Calculations on mobile electrons in KLi2As (Pmmn) with HSE06 + spin-orbit coupling yield a S (300 K, doping 1e+18 cm⁻³) of -321 μV K⁻¹, a S (300 K, doping 1e+19 cm⁻³) of -143 μV K⁻¹ and a S (300 K, doping 1e+20 cm⁻³) of -41 μV K⁻¹.